{"compound": "zircon-type hafnium silicate", "system": "Fe_Hf, overall spin moment 7 μB when the defect charge is +1, 6 μB when it is 0, metastable arrangement when it is 0", "method": "HSE06", "remark": "such energies were too low in their lab check", "vertical emission energy for radiative electron capture at charge state +1 [eV]": 5.40, "vertical photoionization energy for hole emission from charge state +1 [eV]": 1.84}